Crystal	Space group	Case	Theory	Remark	Specific surface energy [J/m²]
TiPdSi	P-62m	(10-10) slab, slab thickness = 9.2 Å	r2SCAN+SOC	-	2.2
BaSr2CrF8	P-1	(110) surface, 3.5 Å film	HISS	doubtful: it includes the strain energy of another functional's geometry	0.3